[DFT (LDA)] D019 GaMn3 (P6_3/mmc): gain of a non-collinear order over the lowest collinear one = 32.1 meV per magnetic atom, gain of a non-collinear order with the crystal held = 41.4 meV per magnetic atom, gain of a non-coplanar order over the lowest flat or collinear one = 0.0 meV per magnetic atom, gain of the lowest order found, collinear or not, over the try's own = 32.1 meV per magnetic atom, angle between the nearest spins that lie on no one line = 120 °, net moment per magnetic atom with spins free to turn = 0.00 μB